Computed values

According to HISS, Mo5Nb2W5 [P2/c] (+0.5% biaxial strain parallel to (001)) has a mean density of states in a window of roughly ±0.4 eV centred on EF of 0.331 states/eV per atom, a strain energy per atom of 1.487 meV atom⁻¹ and an average in-plane normal stress (+ tensile, − compressive) of 2.924 GPa.
According to DFT (r2SCAN), Co4Ga3V [I4/mmm] has a total magnetic moment per atom of 0.3 μB per atom.
At the DFT (r2SCAN) level, MgMoN2 [R-3m] shows a compression modulus of 245 GPa.
According to optB88-vdW, Co7Hf2 [C2/m] has a total magnetic moment per atom of 0.8 μB per atom.
According to BEEF-vdW, V7Ni [Im-3m] has an average volume per atom of 13 Å³ per atom.
At the hybrid DFT (HSE06) level, Br6Tl2W [Fm-3m] (-1% biaxial strain parallel to (111)) (remark: doubtful: the cell isn't fully relaxed) shows an average volume per atom of 31 Å³ per atom.
According to DFT (r2SCAN), InAlP2 [P-4m2] (+2% uniaxial strain along [001]) has an average volume per atom of 23 Å³ per atom.
At the HSEsol level, AsNb9O25 [P4/n] (-3% uniaxial deformation along [110]) shows a computed electronic band gap of 3.7 eV.
At the PBEsol+SOC level, LaSi3 [Pm-3m] shows a mean density of states in a window of roughly ±0.4 eV centred on EF of 0.522 states/eV per atom.
At the DFT (r2SCAN) level, Co2Pb5 [R-3m] shows a mean density of states in a window of roughly ±0.2 eV centred on EF of 0.607 states/eV per atom, a Voigt–Reuss–Hill shear modulus of 23.23 GPa, a Hill-averaged Young's modulus of 62.59 GPa, an elastic stiffness coefficient c11 of 95.62 GPa, an elastic stiffness coefficient c12 of 52.66 GPa and an elastic stiffness coefficient c13 of 52.65 GPa.
At the r2SCAN+D3(BJ) level, C2H5N3S3 [Cc] shows an electron effective mass m* of 4.71 m₀.
At the DFT (PBEsol) level, C4H14Br2CoN2O6 [P21/c] (remark: doubtful) shows a direction-averaged hole mass mh (harmonic mean) of 5.474 m₀.
At the DFT (r2SCAN) level, Ca2TiO4 [I4/mmm] shows a formation energy per atom of -3.4 eV/atom.
According to DFT-LDA, CClN [Imm2] has a direction-averaged hole mass mh (harmonic mean) of 1.335 m₀.
At the hybrid DFT (HSE06) level, AgAlSe2 [P-4m2] (-3% biaxial strain parallel to (001)) shows a computed electronic band gap of 1.9 eV. Measurements on unstrained AgAlSe2 (chalcopyrite, I-42d) find a band gap of 2.55 eV.
According to DFT (r2SCAN), As3La2NiRh4 [P-4m2] has a total magnetic moment per atom of 0.1 μB per atom.